Simulation summary

compound & space group & system & method & remark & result \\
\hline
AgYS₂ & P2/m, #10 & - & DFT-HSE06 & - & theoretical direct band gap 3.100 eV \\
AlTlPAs & R3m, #160 & - & HSE03 & - & theoretical direct band gap 0.672 eV \\
Al₂GaIn₃N₆ & P3m1, #156 & (0001)-plane biaxial strain: -2.4% & optPBE-vdW & - & strain energy Es 15.19 meV atom⁻¹; average in-plane normal stress (+ tensile, − compressive) -7.676 GPa \\
Cd2Zn4S3Te3 & P3m1 & - & PET-OMAD-S (machine-learned potential) & - & volume 25.3 A^3/atom \\
Zn2SnSiSb4 & I-4 & - & MS-B86bl & - & volume 29.8 A^3/atom \\
BaKSb & P6₃/mmc, #194 & - & PET-OMat-S (machine-learned potential) & - & Hill shear modulus 10.23 GPa; modulus of elasticity (Hill average) 26.20 GPa; elastic stiffness c11 39.31 GPa; elastic stiffness c12 25.92 GPa; elastic stiffness c13 8.08 GPa; elastic stiffness c33 27.11 GPa \\
SnCaO₂ & Pmmn, #59 & - & DFT-PBEsol & without LO-TO splitting & ω_max(Γ) 682 1/cm \\
TlCdCsCl₆ & P312, #149 & (0001)-plane biaxial strain: +1.5% & DFT-PBEsol & without LO-TO splitting & ω_max(Γ) 240 1/cm \\
Mn₅Cd₂Te₇ & R3m, #160 & - & DFT-HSE06 & not the ground state & theoretical VBM–CBM gap 1.68 eV \\
SbCrF₆ & R3̄, #148 & - & r²SCAN50 & - & highest spin magnetic moment among all atomic sites 2.619 μB \\
AlNi₂Mg & P4/mmm, #123 & uniaxial [110] strain of +2.25%, laterally clamped & DFT-PBEsol & without LO-TO splitting & ω_max(Γ) 320 1/cm \\
SnMo₅ & Cmmm, #65 & - & DFT-r2SCAN & - & heat of formation 0.16 eV/atom \\